Calculated properties

## Li8Cu (space group I4/mmm, No. 139), +2% biaxial strain in the (100) plane
HSE06 results
density of states within about 0.2 eV of the Fermi level: 0.380 states/eV per atom